DFT results

Formula & Symmetry & Functional & Average volume per atom [A^3/atom] \\
\hline
Pd$_{4}$ScCa$_{2}$Ge$_{3}$ & P$\bar{4}$m2, No. 115 & hybrid DFT (HSE06) & 19.5 \\
SnPbTeSe & Pmm2, No. 25 & DFT (r2SCAN) & 31.7 \\